DFT results

Crystal  Symmetry  Case  Method  Remark  Result
SiGeC₄N₈  P4̄3m  -  DFT (LDA)  doubtful: it includes the strain energy of another functional's geometry  energy of mixing ΔE_mix (reference states: SiC₂N₄ and GeC₂N₄, both in space group Pn3̄m) -0.134 meV atom⁻¹
BaMgAuGa2  Imm2  (010) surface, 11.4 Å film  DFT-HSE06  -  theoretical energy band gap 0.0 eV
Au₃Pt  P4/mmm  -  PET-OMat-S (machine-learned potential)  -  heat of formation 0.0 eV per atom
Cs2ZnSnTe4  I-42m  (100) surface, 4.5 Å film  DFT-r2SCAN  -  EA 3.5 eV
Pd₃Pt₃Y₂  Pmmm  silver dopant on a platinum site (AgPt) (site 3 of 3), substituted fraction x = 1/12  DFT-PBEsol  -  substitution energy 0.6 eV
ZnCd₃Mg₂Te₆  Cm  lithium dopant on a magnesium site (LiMg) (site 1 of 2), doped with 25% lithium  DFT-r2SCAN  -  length of lattice vector a 15.06 Å; cell parameter along the b axis 4.496 Å; lattice parameter c 13.06 Å; average distance from the dopant site to its 4 nearest neighbors 2.754 Å; lattice volume change on a per-atom basis -1.101 %
RbTiSe2  C2/c  (001) surface, 11.0 Å film  HSE03  -  ionization potential 4.6 eV
Ga3B5N4As4  Cm  -  DFT-r2SCAN  doubtful  N(E) within ~0.4 eV of E_F 0.119 states/eV per atom
Nb₉Ta₂  C2/m  (001) slab, slab thickness = 12.4 Å  DFT-r2SCAN  -  workfunction 3.9 eV
NbZr₃N₃  Cmcm  (110) slab, slab thickness = 12.6 Å  DFT-r2SCAN  -  specific surface energy 3.0 J/m²
PdTa₈  I4/mmm  -  HISS  -  theoretical energy band gap 0.0 eV
AlZr₆Te₂  P31m  neutral zirconium-on-tellurium antisite (ZrTe), 27-atom supercell, referenced to the pure elements  DFT-r2SCAN  -  defect formation energy 3.5 eV
Al₄Ga₃AuBa₂  P4̄m2  neutral aluminum-on-gallium antisite (AlGa) (5-fold site), 30-atom supercell  DFT-PBEsol  -  N(E) within ~0.4 eV of E_F 0.363 states/eV per atom
Au2LiPO4  I-4  -  r2SCAN+D4  -  N(E) within ~0.4 eV of E_F 0.392 states/eV per atom
FeZnPO₅  P1̄  neutral vacancy on the iron sublattice (VFe) (site 2 of 2), 32-atom supercell  r2SCAN+rVV10  -  net magnetic moment of the simulation cell (spin only) 4 μB; largest atomic spin magnetic moment 3.265 μB
HgNaCsTe₂  I4̄m2  (100) slab, slab thickness = 11.9 Å  DFT-HSE06  -  theoretical energy band gap 1.3 eV
CrAgBaTe₃  P2₁/m  (010) slab, slab thickness = 8.5 Å  HISS  doubtful: the k-points may have missed a band edge, or a crossing of bands  ionization potential 4.4 eV
Fe₂₆Al  Fm3̄m  -  DFT-r2SCAN  -  length of lattice vector a 10.96 Å
Sn₃CdSe₄  R3̄m  neutral tin-on-selenium antisite (SnSe) (next to 6 Sn), 32-atom supercell  DFT-r2SCAN  -  mean radial shift ⟨Δr⟩ of the defect's first neighbours (negative if inward) -0.030 Å; maximum host-atom displacement 0.161 Å
Cu₄AgU  F4̄3m  indium dopant on a silver site (InAg), doped with 25% indium  OFR2  not the ground state  N(E) within ~0.4 eV of E_F 0.889 states/eV per atom; spin polarisation near the Fermi level 55.46 %; net magnetic moment of the simulation cell (spin only) 8.207 μB; largest atomic spin magnetic moment 2.034 μB
Sn2TiS4Te2  C2/m  -  HSE06+D3(BJ)  -  theoretical energy band gap 0.0 eV
PtSSe  P3̄m1  neutral selenium-on-sulfur antisite (SeS), 24-atom supercell, referenced to the pure elements  r2SCAN+D3(BJ)  -  defect formation energy 0.0 eV
Ac₂MgO₄  I4/mmm  neutral vacancy on the actinium sublattice (VAc), 35-atom supercell  DFT-PBEsol  doubtful: the moment doesn't fit the electron count, so bands are partly filled on this k-mesh  net magnetic moment of the simulation cell (spin only) 2.359 μB; largest atomic spin magnetic moment 0.241 μB
Hf3Zr6N  Cmc21  -  DFT (LDA)  doubtful: it includes the strain energy of another functional's geometry  heat of formation -0.4 eV per atom
AuI  C2/m  -  HSE06+D3(BJ)  -  theoretical minimum direct energy gap 2.417 eV; direction-averaged hole mass m_h (harmonic mean) 0.350 m_e
MgCaGe  Pnma  (001) slab, slab thickness = 8.3 Å  r2SCAN+rVV10  -  specific surface energy 1.0 J/m²
Y2Ir4RhB4  Fmmm  Ni substituting for Ir (site 1 of 2), 1 in 12  BEEF-vdW  -  N(E) within ~0.4 eV of E_F 0.349 states/eV per atom
InCrHf₂  P4/mmm  (110) slab, slab thickness = 9.2 Å  DFT-r2SCAN  doubtful: the cells may be in different spin or electronic states, so their differences needn't come from the stated change  workfunction 4.6 eV
NiCo₄Fe₅  P4/m  -  HSEsol  -  N(E) within ~0.2 eV of E_F 0.292 states/eV per atom; spin polarisation near the Fermi level -23.16 %; largest atomic spin magnetic moment 3.369 μB
ScSb3Se4Te2  Cm  sheet, 1 layer  DFT-r2SCAN  doubtful: it includes the strain energy of another functional's geometry  heat of formation -0.6 eV per atom
Ga4PAs2Sb  Pm  Ge substituting for As (site 1 of 2), 1 in 8  DFT-HSE06  -  theoretical largest energy gap near the Fermi level 0.484 eV; theoretical gap between the highest occupied and lowest unoccupied levels 0.000 eV
InCuSc  P6₃/mmc  -  BEEF-vdW  doubtful: it includes the strain energy of another functional's geometry  heat of formation -0.3 eV per atom